Computed values

crystal, space group, method, result
Pt₈NbTa₂, C2/m, r2SCAN, real part of the dielectric function at 633 nm 9.1; imaginary part of the dielectric function at 633 nm 29
K2VBr5, C2, r2SCAN+U+rVV10 shifted to the HSE06 gap, refractive index along a* (λ = 589 nm) 1.74; refractive index n along [010] at λ = 589 nm 1.78; refractive index at 589 nm for light polarized along c 1.78